## amorphous Ga-Zn oxide (Ga:Zn = 1:5), O atom (neighbours Zn at 1.83 Å (which has 4 O), Zn at 1.86 Å (4 O), Zn at 1.91 Å (4 O); 2.74 Å from the defect) at an O vacancy (charge +2; the missing O was bonded to 1 Ga and 2 Zn; nearest metals Ga at 2.4 Å, Zn at 2.7 Å, Zn at 2.7 Å, Zn at 2.7 Å and Zn at 2.8 Å), 1 eV broadening, energy scale calibrated to ZnO's measured peak
LAK with a full core hole on r²SCAN geometries results
remark: not checked against measurements; a learned potential made the glass
maximum cross-section σ_max of the 1st of 2 O K-edge absorption peaks: 0.93 Mb
σ_peak (O K-edge, 2nd of 2 peaks): 0.47 Mb